Calculated properties

AgLiF4 in P21/c, +4.5% uniaxial strain along [100] by DFT-PBEsol (remark: doubtful) → directional harmonic mean hole mass ⟨1/mh*⟩⁻¹ 4.958 m₀
BaSrW2O8 in I-4 by DFT (LDA) → atomic volume 14.9 Å^3/atom
FeTeS in P21/c, +2% uniaxial strain along [010] by DFT-PBE (remark: doubtful) → density of states within about 0.4 eV of the Fermi energy 0.570 states/eV per atom
Ti2AlCuO6 in R3, -1.2% biaxial strain in the (0001) plane by WC → calculated band gap 1.11 eV